formula; symmetry; system; functional; remark; result
CoIrSi2; P2_1; (001) slab, 9.2 Å thick layer; SevenNet-l3i5 (machine-learned potential); -; γ_surf 1.16 J/m2
Mg3O4Pb; I4mm; -; rev-vdW-DF2; -; conduction-band effective mass 0.99 m_e
S3Sn2Te; Imm2; (110) slab, 16.3 Å thick layer; PBEsol; doubtful: it includes the strain energy of another functional's geometry; γ_surf 0.39 J/m2
MoAl5; R-3c; W substituting for Mo, 12.5% W; rev-vdW-DF2; -; density of electronic states g(E) within roughly 0.4 eV on either side of the Fermi level 0.245 states/eV per atom
Ge7Si; R3; -; LDA; -; average volume per atom 19.5 Å³ per atom
MoC; -; (10-10) film, about 8 Å thick; PBEsol; -; density of electronic states g(E) within roughly 0.2 eV on either side of the Fermi level 0.418 states/eV per atom
Mo2Nb; P-3m1; -; PW91; -; density of electronic states g(E) within roughly 0.2 eV on either side of the Fermi level 0.563 states/eV per atom
CoNiSi4; C2/m; (100) slab, 12.3 Å thick layer; r²SCAN; -; γ_surf 1.51 J/m2